formula  space group  case  functional  remark  E$_{f}$ [eV]
VSnS$_{4}$  P2$_{1}$/c, no. 14  neutral Vac$_{V}$, pure-element reservoirs, 24-atom supercell  BLYP  doubtful: it includes the strain energy of another functional's geometry  2.67